Pm<sub>2</sub>Si<sub>2</sub>Y (P4/mbm), compare: mixture by LDA (remark: 4f levels left out) -> volume in LDA 23.60 Å³ per atom, formation energy in LDA -0.740 eV per atom
orthorhombic NiGe (001)/orthorhombic CsS (010) interface by r²SCAN+rVV10 with HSE06 band edges (remark: this method failed a lab check: a barrier's change between two metals on one substrate) -> electron barrier 1.53 eV, hole barrier 1.17 eV